Computed values

Q: What does HSE06 give for calcium tungsten oxide [C2/c]?
A: The calculated largest energy gap near the Fermi level is 5.828 eV and the calculated E_gap (HOMO-LUMO) is 5.828 eV.

Task: estimate the HSEsol result for the (100) facet of MnMgRbCl6 [C2] (6.5 Å film).
Answer: calculated band gap 2.15 eV

Q: What does r2SCAN give for SnSi4C [Imm2]?
A: The electronic density of states near the Fermi level (within about 0.2 eV) is 0.113 states/eV per atom.

Q: What does PBEsol give for a (100) film of La2Rh2Bi (about 8 Å thick (on the ordered crystal's own axes), with Ce for the outermost La)?
A: The work function is 2.92 eV.

Task: estimate the optPBE-vdW result for SrAgBi [R-3m].
Answer: calculated band gap 0.00 eV

Q: What does r2SCAN give for the (100) facet of LaBaNO [Pca21] (11.1 Å film)?
A: The calculated minimum direct energy gap is 1.042 eV.

Task: estimate the SCAN result for a neutral vacancy on the hafnium sublattice in SnHfO4 [I-4m2] (30-atom cell).
Answer: total spin moment per cell 4 μB and largest on-site spin moment 0.688 μB

Task: estimate the PET-OMat-S (machine-learned potential) result for aluminum at the zinc position in Zn2Ni3Mn [P4/mmm] (1 in 8).
Answer: substitution energy E_sub -0.83 eV